With r2SCAN+rVV10, we obtain for the (102) surface of Y3CuGe2 (Pnma) a surface energy of 1.51 J/m².
With DFT-r2SCAN, we obtain for the (1 0 1) surface of intermetallic MnIr<sub>4</sub> (I4/m) a surface energy of 2.80 J/m².
Calculations on the (0 1 0) surface of nickel aluminum germanide Ni<sub>4</sub>AlGe<sub>3</sub> (Cm) (spin polarization neglected) with DFT-r2SCAN yield a surface energy of 1.47 J/m².
With DFT-r2SCAN, we obtain for the (0 1 1) surface of barium tin oxide Ba<sub>3</sub>SnO<sub>4</sub> (P2<sub>1</sub>/c) a surface energy of 0.54 J/m².
With DFT-r2SCAN, we obtain for the (2 1 3) surface of lanthanum ruthenium germanide LaRuGe<sub>3</sub> (I4mm) a surface energy of 1.29 J/m².
With DFT-r2SCAN, we obtain for the (0 1 0) surface of strontium aluminum tantalum oxide Sr<sub>4</sub>AlTaO<sub>8</sub> (Cmmm) a surface energy of 0.79 J/m².
With DFT-r2SCAN, we obtain for the (11-20) surface of Th2Zn17-type Y<sub>2</sub>Co<sub>17</sub> a surface energy of 2.17 J/m².
With DFT-r2SCAN, we obtain for the (103) surface of Ti2TaC3 (Immm) a surface energy of 1.69 J/m².
With DFT-PBEsol, we obtain for the (1 0 -2) surface of N4 O2 Zr9 (C2/m) a surface energy of 1.90 J/m².
Calculations on the (1 0 0) surface of aluminum selenide Al<sub>5</sub>Se<sub>8</sub> (F-43m) with DFT-PBEsol yield a surface energy of 0.15 J/m².
Calculations on the (01-13) surface of yttrium zirconium nitride YZr<sub>2</sub>N<sub>3</sub> (P-3m1) with DFT (LDA) yield a surface energy of 2.01 J/m².
With DFT-r2SCAN, we obtain for the (2 0 -1) surface of Cu2 In2 S3 Se1 (C2) a surface energy of 0.51 J/m².
Calculations on the (10-11) surface of intermetallic La<sub>7</sub>Pd<sub>3</sub> (P6<sub>3</sub>mc) with DFT-r2SCAN yield a surface energy of 0.91 J/m².
Calculations on the (0 1 0) surface of barium yttrium indium telluride Ba<sub>2</sub>YInTe<sub>5</sub> (Cmc2<sub>1</sub>) with r2SCAN+rVV10 yield a surface energy of 0.43 J/m².
Calculations on the (1 0 1) surface of calcium zirconium oxide Ca<sub>2</sub>ZrO<sub>4</sub> (Pbam) with DFT-r2SCAN yield a surface energy of 1.21 J/m².
With DFT-r2SCAN, we obtain for the (20-23) surface of hcp Hf (P6<sub>3</sub>/mmc) a surface energy of 2.09 J/m².